r2SCAN+rVV10 gives the etch step F2(g) → F (on a further Si and a further Si) + F (on the site's own Si), with the surface's Si-Si parted (the first reaction of F2 near the Si-Si dimer bond of (*Si)2(*SiH)SiH; biaxially strained by +2%) on Si(100)-(2×1), with one H on each dimer atom (1.23 nm² cell) a change in the cell's outward dipole (with the products adsorbed, from the surface before the step) of -0.11 e Å.